Simulation summary

Formula & Space group & Functional & Result \\
\hline
Hf2B3Sb & P-3m1 & r²SCAN+rVV10 & density 10.25 g cm⁻³; decomposition energy ΔE$_{d}$ (compound minus competing phases) 76 meV atom⁻¹; cohesion energy 6.72 eV atom⁻¹; Fermi-level density of states 0.21 per eV per atom \\
(101)-oriented Sr$_{8}$Hf$_{3}$Ge$_{5}$O$_{24}$ surface & I4/mmm, No. 139 & r²SCAN & surface formation energy 1.29 J/m² \\